Q: What does rev-vdW-DF2 give for orthorhombic TiMo2Al (space group Ama2) (remark: doubtful: it includes the strain energy of another functional's geometry)?
A: The energy of formation is -0.25 eV/atom.

Task: estimate the BLYP+D3 result for Ca4ClF7 (space group Pm).
Answer: energy of formation -4.05 eV/atom

Q: What does r2SCAN give for hexagonal AgCu6Si (space group P-6m2)?
A: The energy of formation is 0.02 eV/atom.

Task: estimate the r2SCAN+D3(BJ) result for rhombohedral Ba2AsPS6 (space group R3).
Answer: energy of formation -1.30 eV/atom

Task: estimate the MS2 result for cubic MoGe (space group Pm-3m).
Answer: energy of formation 0.04 eV/atom

Q: What does rVV10 give for rhombohedral CuYTe2 (space group R3m)?
A: The energy of formation is -0.62 eV/atom.

Task: estimate the PBEsol result for hexagonal Zr3NiCu2Al3 (space group P-62m).
Answer: energy of formation -0.55 eV/atom

Q: What does HSE06 give for MnCN2 (space group R-3m)?
A: The energy of formation is -0.29 eV/atom.

Task: estimate the PET-OMAD-S (machine-learned potential) result for monoclinic ordered Cs0.75Rb1.25S (space group Pm).
Answer: energy of formation -1.03 eV/atom

Q: What does r2SCAN+D3(BJ)-ATM give for tetragonal Ag2HgSnS4 (space group I-42m)?
A: The energy of formation is -0.36 eV/atom.

Q: What does PBEsol give for ZnGa2S4 (space group I-42m)?
A: The energy of formation is -0.76 eV/atom.

Task: estimate the r2SCAN result for Li2TaNbO6 (space group P1).
Answer: energy of formation -2.82 eV/atom